1. a-SiO2 (4.1 OH/nm²), band of the symmetric C-H stretch of CH3 bonded to Si (2 modes per cell) at the reacting site after the step O-H* + SiMe3(OEt) → O-SiMe2(OEt)* + CH4, 1.5 nm² supercell: rev-vdW-DF2 (remark: not checked against measurements; one small patch, and a learned potential made the glass; the product may have lower forms) infrared intensity (per cell, field normal to the surface) 0.9 km/mol